DFT results

formula  case  functional  remark  surface excess stress parallel to the cell edge of length 5.01 Å (positive values indicate tension) [N/m]  in-plane surface stress normal to the 5.01 Å lattice vector (positive = tensile) [N/m]  absolute shear surface stress along the 5.01 Å lattice vector [N/m]
freestanding HfO2 membrane with (101) faces and 8 cation layers, derived from the polar oIII polymorph (Pca2_1)  polar axis c, with 1 × (O replaced by N on the positive face and H⁺ added on the negative face) per 36 Å² cell  r2SCAN+rVV10  not checked against measurements  -0.49  4.33  0.38